| compound | functional | remark | energy of a form that breaks surface bonds, relative to the lowest intact form [eV] |
|---|---|---|---|
| 4-atom nickel nucleus on the surface of monolayer MoTe2 | r2SCAN+rVV10 | this method missed its lab check; reactions weren't searched for, so a lower one may exist | -0.69 |
| 2-atom tantalum cluster supported on β-Si3N4(10-10) bearing 4.5 NH2 and 4.5 NH per square nanometre | r2SCAN+rVV10 | this method missed its lab check; reactions weren't searched for, so a lower one may exist | -1.61 |
| Re_2 cluster on the clean GaAs(110) surface | r2SCAN+rVV10 | this method missed its lab check; reactions weren't searched for, so a lower one may exist | -1.05 |
| 3-atom platinum cluster supported on monolayer PtSe2 in the 1T phase | r2SCAN+rVV10 | this method missed its lab check; reactions weren't searched for, so a lower one may exist | -0.07 |
| supported Pt_3 cluster on the θ-TaN(0001) surface with a complete NH layer in the next N positions | DFT-PBEsol | an idealized termination; the same calculation in r2SCAN+rVV10 missed its lab check; reactions weren't searched for, so a lower one may exist | -1.85 |
| Co_2/TiN(111) with 1 ML O in the next-layer N sites and H bonded to 1/3 of the O | r2SCAN+rVV10 | an idealized termination; this method missed its lab check; reactions weren't searched for, so a lower one may exist | -1.95 |